Calculated properties

Calculations on a B atom (in B2H6; bonded to 3 H, and to O of the surface) of reacted B2H6 (rearranged) on bare Cu2O(111) (coverage 0.81 per nm²) with r2SCAN+rVV10 (remark: another termination may be more stable; the surface is metastable, as it has a lower form; includes a rearrangement of the slab; other products may be lower) yield a shortest bond length B-H of 1.20 Å, a longest bond length B-H of 1.39 Å, a bond length B-O (to the surface) of 1.49 Å and a height above the adsorbate-free surface's top heavy atom of 1.4 Å.

Calculations on those unreacted Si-H bonds that were held in place (9 per cell) around the step SiH3* → SiH* + H2(g) (at two bonded surface atoms (Si-SiH3 and Si-H)) on otherwise H-covered Si(110) (1.3 nm² cell) with finite-field PBEsol (remark: not checked against measurements; the product may have lower forms; each bond is taken as a local mode) yield a summed infrared intensity of their stretches (after the step, field normal to the surface) of 47 km/mol.

Calculations on an O atom (bonded to 4 Zn; to 5 Zn without the defect; 3.37 Å from the defect) at interstitial H (charge +1; as a hydroxyl; nearest metals Ga at 2.4 Å, Zn at 2.4 Å, Zn at 2.5 Å, Ga at 2.6 Å and Zn at 2.7 Å) in amorphous Ga-Zn oxide (Ga:Zn = 1:5) with HSE06 on r2SCAN geometries (remark: such values missed their lab check; a learned potential made the glass) yield a quadrupole coupling C_Q of ¹⁷O of -2.51 MHz.

With HSE06, we obtain for Ta on Ge's site in rutile GeO2 (P42/mnm) (in its lowest form at each charge) (remark: the supercell may bias an open shell's anisotropy; a charge isn't stable at this strain; not checked against measurements) a transition level above the valence band top at +2% biaxial strain in the (001) plane (+1/0) of 3.757 eV.

With PW6B95-D3(BJ)//ωB97X-D3(BJ), we obtain for the association complex formed by TaH(CH$_3$)$_2$Cl$_2$ and BH$_3$ in the gas phase before they exchange ligands to yield TaH$_2$(CH$_3$)Cl$_2$ and BH$_2$CH$_3$ (singlet) (remark: not checked against measurements) an enthalpy at 298 K relative to the separated reactants of -155.4 kJ/mol.

Calculations on a substitutional tungsten impurity at the hafnium site paired with a hydrogen interstitial (W$_\text{Hf}$–H$_\text{i}$) in baddeleyite-type hafnia (charge -1, spin 1, about C1 symmetry, nucleus: O with 1 W at 2.01 Å and 2 Hf at 2.01 to 2.08 Å, 2.01 Å from the atom with the most spin) with DD-PBE0 on HSE06 geometries yield an isotropic ¹⁷O hyperfine coupling a of -0.75 MHz, an axial ¹⁷O hyperfine coupling b (A∥ = a + 2b) of 2.83 MHz, a quadrupole coupling eQVzz/h of ¹⁷O of -1.98 MHz and a net spin on the atom (in its Voronoi cell) of 0.093 electrons.

With optB88-vdW//rev-vdW-DF2, we obtain for the surface step ZrBr$_4$* + AlI$_2$* → AlBrI$_2$* + ZrBr$_3$* at the Al-terminated (110) facet of D0_23-type ZrAl$_3$ (remark: the same calculation in rev-vdW-DF2 missed its lab check; further bonds break past the saddle) an activation barrier from the separately adsorbed reactants of 0.68 eV.

With PBE0-D3(BJ)//ωB97X-D3(BJ), we obtain for the gas-phase dissociative electron attachment e⁻ + WCl5(NEt2) → WCl5⁻ + NEt2 (remark: not checked against measurements) a thermochemical threshold energy at 0 K of -1.22 eV.

With ωB97M-V/SMD//B3LYP-D4 with no outer waters, we obtain for [Pt(C$_2$H$_7$NO)$_2$]²⁺ dissolved in water (square planar, singlet, ligand bound by 2 alcohol OH and 2 amine N, protonated at coordinated alcohol O ×2; ligand, in any protonation state: ethanolamine) an intrinsic atomic orbital charge on Pt of 0.81 e, a mean intrinsic atomic orbital charge per ethanolamine ligand of 0.60 e and an intrinsic atomic orbital charge on the most positive H of 0.448 e.

With r2SCAN, we obtain for Re on In's site in zinc-blende InP (F-43m) (net spin 2 μB at charge +2 and 1 μB at charge +1) (remark: such energies were too low in their lab check) a vertical emission energy if radiative (electron capture at charge +2) of 0.85 eV, a vertical photoionization energy (electron release from charge +1) of 1.03 eV and a vertical photoionization energy (hole release from charge +2) of 0.18 eV.

With LAK on r2SCAN geometries, we obtain for F-43m GaP with [Se_P] = 1.5×10²¹ cm⁻³ (6.25% of P sites) (periodic array of neutral dopants, at the undoped r2SCAN lattice, no spin-orbit coupling) (remark: not checked against measurements) an energy of the conduction valley at L relative to the band edge (undoped host) of 0.234 eV, a change on doping in the energy of the conduction valley at L relative to the band edge of 0.008 eV, an energy of the conduction valley at Γ relative to the band edge (undoped host) of 0.657 eV and a change on doping in the energy of the conduction valley at Γ relative to the band edge of -0.071 eV.

Calculations on the gas-phase dissociation S(NHMe)(NEtMe) → S(NHMe) + NEtMe with CCSD(T)//ωB97X-D3(BJ) (remark: not checked against measurements) yield a bond dissociation energy at 0 K of 2.16 eV.

Calculations on a substitutional ruthenium impurity at the zinc site (Ru$_\text{Zn}$) in zinc(II) oxide (ZnO) (net spin 1 μB at charge +3 and 0 μB at charge +2) with HSE06 (remark: such barriers missed their lab check, and real ones can be far lower) yield a classical capture barrier from the configuration-coordinate curves (electron capture at charge +3) of 0.59 eV, a Marcus capture barrier (electron capture at charge +3) of 0.70 eV, a classical capture barrier from the configuration-coordinate curves (hole capture at charge +2) of 0.11 eV and a Marcus capture barrier (hole capture at charge +2) of 0.11 eV.

With DD-RSH-CAM, we obtain for interstitial P in MgZnO2 (Pmc21) (an ordered alloy) (remark: a lower state may be missing; the host's gap may be too wide; this method missed its lab check) a transition level above valence band (+3/+1) of 3.98 eV, a transition level below conduction band (+3/+1) of 1.76 eV, a transition level above valence band (+1/0) of 4.16 eV, a transition level below conduction band (+1/0) of 1.58 eV, a transition level above valence band (0/-1) of 5.06 eV and a transition level below conduction band (0/-1) of 0.67 eV.

Calculations on the etch step (*Ge)(*GeH)Ge(OH)2 + H2O(g) → (*GeH)Ge(OH)3 + *GeH (H2O breaking the Ge-Ge back bond; once the site has reacted with 1 H2O) on Ge(110) surface with each topmost Ge atom bonded to one H atom (1.36 nm² cell) with r2SCAN+rVV10 yield a change in the cell's outward dipole (with the products adsorbed, from the surface before the step) of 0.00 e Å.

With G0W0@ωB97X-D3(BJ)//ωB97X-D3(BJ), we obtain for gaseous SbOBr (name: bromooxoantimony) (remark: not checked against measurements) a binding energy of occupied level 2 (counted from the highest, with levels of like energy grouped) of 10.8 eV, a binding energy of occupied level 3 (counted from the highest, with levels of like energy grouped) of 11.9 eV, a binding energy of occupied level 4 (counted from the highest, with levels of like energy grouped) of 12.1 eV, a binding energy of occupied level 5 (counted from the highest, with levels of like energy grouped) of 12.9 eV, a binding energy of occupied level 6 (counted from the highest, with levels of like energy grouped) of 17.3 eV and a binding energy of occupied level 7 (counted from the highest, with levels of like energy grouped) of 24.3 eV.